Computed values

With HSE06, we obtain for Ti3Ag2 intermetallic (I4/mmm, No. 139) a calculated energy gap of 0.0 eV.
Calculations on MgSc2O (magnesium scandium oxide) (R-3m, No. 166) with HSE06 yield a calculated energy gap of 0.0 eV.
Calculations on Ce2Pt4ZnSn3 (P-4m2) (-2.25% biaxial strain in the (110) plane) with HSE06 yield a calculated energy gap of 0.0 eV.
Calculations on RuSrTeO6 (P312, No. 149) (ε_biax = -2.25% in the (0001) plane, all other strains zero) with HSE06 yield a calculated energy gap of 1.8 eV.
Calculations on Ca4H6BrCl (C2/m, No. 12) (-1.5% [010] uniaxial strain) with PBEsol yield a calculated energy gap of 1.3 eV.
Calculations on Bi4Zn2Sr2CaBa (Cm, No. 8) (biaxial ε∥ = -1.5%, (001) plane) with HSE06 yield a calculated energy gap of 0.3 eV.
With HSE06, we obtain for AlAu2BSe4 (I-4, No. 82) a calculated energy gap of 1.3 eV.
Calculations on Cd3Hg2Se4Te (Imm2, No. 44) with PBEsol yield a calculated energy gap of 0.0 eV.